| crystal | space group | system | method | remark | result |
|---|---|---|---|---|---|
| GaP | F-43m | P vacancy at the intrinsic stacking fault on (111), charge +1 | HSE06 on r²SCAN geometries (VASP) | not checked against measurements; a lower structure may be missing; uncertain by about 0.005 eV from the potential step across the fault | dopant segregation energy at the site closest to the fault plane, taken from the side of the polar fault with the lower dopant energy, negative values meaning segregation is favored -0.079 eV |
| clean Mo(110) surface | - | surface Mo atom (bonded to H and 10 Mo, and to C of the adsorbate; level with the adsorbate-free surface's top heavy atom) beside the adsorbed product of the step ZnEt* → Zn* + Et* (earlier: ZnEt2 dissociates at its bond to Et), adsorbed at an areal density of 0.89/nm² | RPBE ΔSCF on r²SCAN+rVV10 geometries | its lab check passed, but had no case like this; the product may have lower forms | Mo 3d5/2 XPS peak position on a Fermi-referenced binding-energy scale calibrated with one measured line 227.75 eV; XPS chemical shift of Mo 3d5/2 from the substrate component -0.15 eV |
| the aqueous equilibrium [Cd(H2O)7]²⁺ + C2H8N2 ⇌ [Cd(C2H8N2)(H2O)4]²⁺ + 3 H2O | - | ligand, in any protonation state: ethylenediamine | ωB97M-V/C-PCM//B3LYP-D4 with no outer waters | the same calculation in ωB97M-V/SMD missed its lab check | log10 of the stability constant at 25 °C 14.8 |
| Gd-doped wurtzite GaN with Gd on 8.33% of cation sites | - | (0001) film, +1% epitaxial strain, one Ga44Gd4N48 SQS supercell | r²SCAN+rVV10 | - | mean Bader charge on Ga atoms 1.65 e; mean Bader charge on Gd atoms 1.91 e; mean Bader charge on N atoms -1.67 e |
| second intermediate in the aqueous cleavage of the Hf-O bond of Hf(OH)3-OTi(OH)3 (a cluster model of doped or mixed HfO2) by HF with H3O⁺ | - | 3 further explicit waters, etchant at 1 mol/L, its parts already together, a path on which the metal first binds the new group; at this point: with the bond whole and a new group other than water on the metal | B3LYP-D4/C-PCM | - | Hf–O distance to the leaving group 2.204 Å; length of the new Hf-F bond 1.971 Å; angle between the newly bound group and the leaving group at the reaction center 89 degrees |
| low-density amorphous InGaZnO4 (5.24 g/cm³) | - | O atom (bonded to 2 Ga and 1 Zn; 3.96 Å from the defect) at interstitial H (charge -1; as a hydroxyl; nearest metals Zn at 2.5 Å, In at 2.5 Å, In at 2.6 Å, Zn at 2.6 Å and In at 3.6 Å) | r²SCAN | not checked against measurements; a learned potential made the glass; metals trap two of the electrons, and in HSE06 such forms are almost never as stable as charge +1; includes a lasting rearrangement of the glass; without the cell's charged background, about 0.2 eV higher per unit of positive charge; with the core hole its sign may differ | initial-state ΔBE(O 1s) vs. the O mean in the defect-free film 0.15 eV; O 1s binding energy shift without final-state effects, relative to the same atom in the absence of the defect 0.10 eV |
| gaseous Cu(OiPr)⁺ | - | doublet, cation of: isopropoxocopper | ωB97X-D3(BJ) | - | net atomic charge of copper in the Hirshfeld scheme 0.72 e; isopropoxide ligand charge (Hirshfeld) 0.28 e; net Hirshfeld spin population at the Cu site 0.07; OiPr spin population (Hirshfeld) 0.93 |
| *SiHCl2 → *SiCl2 + *H on CoSi2(111) (Si-terminated) | - | - | r²SCAN+rVV10//rev-vdW-DF2 | the same calculation in rev-vdW-DF2 missed its lab check | reaction barrier measured from the adsorbed reactant 0.23 eV |
| a-HfO2 slab with 6.7 surface OH per nm² | - | BCl3 adsorbed, supercell area 1.19 nm², p_gas = 10 Pa | transition-state theory on ωB97M-V//r²SCAN+rVV10 | not checked against measurements; includes a surface proton's move; one patch of a glass that a learned potential made | log10 of the equilibrium fractional coverage by the intact molecule at 250 °C, ignoring reactions 0.0 |
| 4H-SiC | P63mc | B on C's site next to O on C's site, 4H polytype, charge +1, on the C site with 4 Si at 1.89 Å and the C site with 4 Si at 1.88 to 1.90 Å, atom: O with 4 Si at 1.89 to 2.33 Å, part of the defect | PBEsol ΔSCF on r²SCAN geometries | such values missed their lab check | O 1s XPS chemical shift vs. O on the C site (q = +2) -0.57 eV |
| the gas-phase reaction HfEt4 + H2S → HfEt3(SH) + C2H6 | - | - | r²SCAN-D4//PBE0-D3(BJ) | not checked against measurements; the barrier from the reactants' complex may be much higher | one-step barrier height in enthalpy at 298 K with respect to the free reactants -4.6 kJ/mol |
| elementary step CHCHCHC(ads) → CHCHCH(ads) + C(ads) on tetragonal MoSi2(112) with Si termination | - | - | rev-vdW-DF2 | not checked against measurements; the surface itself rearranges | ΔE of reaction with adsorbates at infinite separation 1.12 eV |
| Mg-substituted ZnO in the layered hexagonal phase, kept flat, with Mg at 16.7% cation-site occupancy | - | on a wurtzite-phase (0001) template at +1% epitaxial strain, single quasirandom Zn40Mg8O48 supercell | HSE06 on r²SCAN+rVV10 geometries | not checked against measurements | total energy relative to the wurtzite-structure film 210.1 meV per formula unit |
| gaseous GaC4H12N, the monomer of Ga2(NHtBu)2H4 | - | from the crystal with space group Pccn, 4 formula units per primitive cell | rev-vdW-DF2 | - | total dipole moment 1.18 D |
| monolayer MoS2, with one top S in 16 missing | - | etch step SF6(g) → F (on 3 Mo) + SF5 (near the surface, with no covalent bond to it), where the SF5 is held as an anion (SF6 breaking its S-F bond), 1.40 nm² surface cell | HSE06-D3(BJ)//r²SCAN+rVV10 | not checked against measurements | adsorption energy of the pre-reaction complex (negative if exothermic) -0.34 eV; ΔE (separated reactants → product) -0.63 eV |
| saddle point for the gas-phase SiHCl3 + HCOOH → SiHCl2OCHO + HCl protonolysis reaction | - | S = 0 pathway | ωB97X-D3(BJ) | - | imaginary-mode wavenumber (magnitude) 99 cm^-1; Hirshfeld group charge Q of the atoms originating from the first reactant -0.26 e |